First-principles data

r2SCAN with a full core hole run on low-density a-InGaZnO4 model with ρ = 4.75 g·cm⁻³, O atom (neighbours Zn at 1.89 Å (which has 4 O), In at 2.06 Å (5 O), In at 2.10 Å (5 O)), non-defective cell, melt-quench realization 5, spectrum broadened by 1 eV, photon energies calibrated using the experimental ZnO peak (remark: not checked against measurements; a learned potential made the glass) finished: peak cross-section of the O K-edge absorption (1st of 4 peaks) = 0.90 Mb, peak cross-section of the O K-edge absorption (2nd of 4 peaks) = 0.78 Mb, peak cross-section of the O K-edge absorption (3rd of 4 peaks) = 0.69 Mb, peak cross-section of the O K-edge absorption (4th of 4 peaks) = 0.40 Mb
r2SCAN molecular dynamics run on amorphous SiO2 with 1.4 free OH per nm², one impact of a neutral 5 eV F atom, incident along the normal, aimed at a point 0.1 Å from the highest Si atom, on a line that passes 1.28 Å from O at the top and 1.96 Å from H 0.1 Å above the top, slab at 0 K, depths below the host's highest atom, negative above it (remark: the total energy wasn't well conserved; one trajectory, not a mean; a learned potential made the glass) finished: kinetic energy of the projectile (at 85 fs) = 0.09 eV, kinetic energy of the projectile (at 125.5 fs) = 0.58 eV, kinetic energy of the projectile (at 184.7 fs) = 0.37 eV, kinetic energy of the projectile (at 263.8 fs) = 0.02 eV, kinetic energy of the projectile (at 304.3 fs) = 0.02 eV, kinetic energy of the projectile (at 385.3 fs) = 0.02 eV
transition-state theory on HSE06-D3(BJ)//r2SCAN+rVV10 run on diamond(001)-2×1, otherwise covered with H, reaction C2H2(g) → C2H2* (addition to dangling bonds; one C atom bonds to the bare site) at a bare C atom, next to an H-covered C atom, in-plane cell area 1.01 nm² (remark: r2SCAN+rVV10 missed its lab check on barriers) finished: log10 of the rate of crossing the barrier in s⁻¹ (from the gas at 1 Torr, per free site, 700 °C) = 3.1, log10 of the rate of crossing the barrier in s⁻¹ (from the gas at 1 Torr, per free site, 900 °C) = 3.2, log10 of the rate of crossing the barrier in s⁻¹ (from the gas at 1 Torr, per free site, 1100 °C) = 3.3
r²SCAN run on NbC (Fm-3m, #225), silicon diffusing by the vacancy mechanism, Nb-substitutional, in a pair with V_Nb, rich limits at Δμi = 0 or zero vacancy formation energy, whichever is reached first, without other compounds (remark: this method missed its lab check; diffusion in real samples may be far faster) finished: activation energy of diffusion with equilibrium vacancies (Nb-rich) = 6.89 eV, activation energy of diffusion with equilibrium vacancies (C-rich) = 6.82 eV
HSE run on wurtzite GaN, complex formed by a gallium vacancy defect and a zinc-for-gallium substitution, total spin moment of 2 μB in the -2 charge state and 1 μB in the -3 charge state, with a metastable structure in the -3 charge state (remark: the pair isn't bound at some charges; such energies were too low in their lab check) finished: vertical emission energy if radiative (electron capture at charge -2) = 0.35 eV, vertical photoionization energy (electron release from charge -3) = 1.56 eV, vertical emission energy if radiative (hole capture at charge -3) = 1.66 eV, vertical photoionization energy (hole release from charge -2) = 2.86 eV
r2SCAN on HSE06 geometries run on c-BN, complex formed by a silicon-for-boron substitution and a carbon-for-boron substitution, charge +1, spin 1/2, about Cs symmetry, nucleus: C with 3 N at 1.45 Å, part of the defect and with the most spin (remark: this charge is never the stable one; in a test radical the isotropic part was over 25% off the all-electron value) finished: isotropic ¹³C hyperfine coupling a = 228 MHz, axial ¹³C hyperfine coupling b (A∥ = a + 2b) = 83.5 MHz
r²SCAN run on amorphous In-Zn oxide (In:Zn = 5:1), O atom (bonded to 2 In and 2 Zn; 3.13 Å from the defect) at interstitial H (charge -1; as H on metal; nearest metals Zn at 1.7 Å, In at 1.9 Å, In at 2.3 Å, In at 3.1 Å and In at 3.4 Å) (remark: not checked against measurements; a learned potential made the glass; usually not the lowest form at this charge; without the cell's charged background, about 0.2 eV higher per unit of positive charge; with the core hole its sign may differ) finished: initial-state O 1s binding-energy shift (relative to its element's mean in the defect-free film) = -0.31 eV, initial-state O 1s binding-energy shift (relative to the same atom without the defect) = -0.04 eV
DD-RSH-CAM run on orthorhombic SrBi2Ta2O9 (Cmc2_1, #36), lithium-for-strontium substitution finished: distance from the Li atom to its nearest neighbour, O (charge +1) = 2.15 Å, displacement of the Li atom from the lattice site (charge +1) = 0.46 Å, distance from the Li atom to its nearest neighbour, O (charge 0) = 1.98 Å, displacement of the Li atom from the lattice site (charge 0) = 0.81 Å, distance from the Li atom to its nearest neighbour, O (charge -1) = 2.02 Å, displacement of the Li atom from the lattice site (charge -1) = 0.72 Å
HSE run on sapphire (Al2O3), tantalum at an interstitial site, at the global minimum of its migration energy profile (remark: a rival form or path lies close; the supercell may bias an open shell's anisotropy; not checked against measurements) finished: lowest principal value of the elastic dipole (positive if it expands the crystal) (charge +2, Fermi level at the valence band top) = 29.7 eV, middle principal value of the elastic dipole (positive if it expands the crystal) (charge +2, Fermi level at the valence band top) = 32.6 eV, highest principal value of the elastic dipole (positive if it expands the crystal) (charge +2, Fermi level at the valence band top) = 49.6 eV
GGA-PBEsol run on otherwise H-passivated (110) surface of Si, band of the Si-H stretch of SiH bonded to three Si (2 modes per cell) at the reacting site after the step SiH2Cl2(g) → SiH2Cl* + Cl* (at two bonded surface atoms (bare Si and bare Ge)), slab model with a cell area of 1.3 nm² (remark: the product may have lower forms) finished: mean length of the stretching bonds = 1.504 Å
r2SCAN+rVV10 run on bare monoclinic HfO2(-111), band of the torsion of CH3 bonded to N (mixed with the skeletal bend at Si bonded to two C, N and O; rock of CH3 bonded to Si; the highest in wavenumber of 3 such; one mode per cell) at the reacting site after the step SiMe2(NMe2)2 → SiMe2(NMe2)* + NMe2*, 1.3 nm² cell (remark: such values missed their lab check in r2SCAN+rVV10; the product may have lower forms) finished: harmonic wavenumber = 392 cm-1, harmonic wavenumber with D in place of H = 339 cm-1
harmonic transition-state theory on RPBE//rev-vdW-DF2 run on the reaction Ru(dmbd)(CO)3* → Ru(dmbd)(CO)2* + CO* on Al-terminated RuAl(100) precovered with 6.2 CH3 per nm², 1.61 nm² cell, dmbd: 2,3-dimethylbutadiene (remark: the barrier may be too high, as the path starts above the reactants' lowest state; a lower path may have been missed; DFT didn't follow the whole path; may be too fast, as any rise to the separated fragments isn't counted) finished: log10 of the reaction probability per collision from the gas (300 °C, if the layer doesn't block it) = -37.1